First-principles data

crystal, symmetry, method, remark, electron effective mass [electron masses], measured
GaBAs2, #115, r2SCAN, -, 0.25, -
bismuth(III) telluride, #166, PBE+D3(BJ), doubtful: the gap is so narrow that the bands may be inverted, 0.08, "electron mass = 0.58 m_e (tetradymite, density-of-states)"